Within DFT-PBEsol, CdCrSe2 (R3m) (ε_[11-20] = -1%, uniaxial) is found to have a magnetic moment per atom of 1.0 μB per atom.
Within DFT-PBE, LaAgV2O6 (P4/mmm) (under 8 GPa) is found to have a magnetic moment per atom of 0.1 μB per atom.
Within PBE+U, Mg4V2O7 (Cmce) is found to have a magnetic moment per atom of 0.0 μB per atom.
KCo2Hg9 (P6/mmm) was studied in DFT (LDA), where its magnetic moment per atom equals 0.2 μB per atom.
ordered FeSe0.25Te0.75 (P4mm) (ε_[100] = -4.5%, uniaxial) was studied in DFT (LDA), where its magnetic moment per atom equals 1.1 μB per atom.
Within DFT-PBE, a sheet of CrTe2 (remark: not the ground state) is found to have a magnetic moment per atom of 0.8 μB per atom.
Co5Cu3 (Fmm2) (biaxially strained by -1.5% in the (010) plane) was studied in DFT (LDA), where its magnetic moment per atom equals 0.9 μB per atom.
Within DFT-PBE, RhCo2Pt3 (P4/mmm) (+1% uniaxial deformation along [100], cell otherwise fixed) is found to have a magnetic moment per atom of 0.8 μB per atom.
Re12Co12Al5 (I-43m) was studied in DFT-PBE, where its magnetic moment per atom equals 0.3 μB per atom.
Within vdW-DF2, InCrO3 (R3c) (biaxially strained by +1% in the (10-10) plane) is found to have a magnetic moment per atom of 0.6 μB per atom.
SrRuO3 (I4/mcm) was studied in DFT (LDA), where its magnetic moment per atom equals 0.3 μB per atom. In experiments on SrRuO3 (perovskite), the saturation moment per atom is 0.32 μB (approximate, ground state).
Within DFT-r2SCAN, ZrVTe8 (P422) is found to have a magnetic moment per atom of 0.1 μB per atom.
MgCd2CuO4 (R3m) was studied in DFT-PBEsol, where its magnetic moment per atom equals 0.1 μB per atom.
TiCo2Ta (P4/mmm) was studied in DFT-PBEsol, where its magnetic moment per atom equals 0.0 μB per atom.
Within mBJ, La2ScFeO6 (R-3) (under 5 GPa) is found to have a magnetic moment per atom of 0.1 μB per atom.
Within DFT-PBE, Mn2OSe (C2) (same cell size and shape as Cu2OSe) is found to have a magnetic moment per atom of 1.6 μB per atom.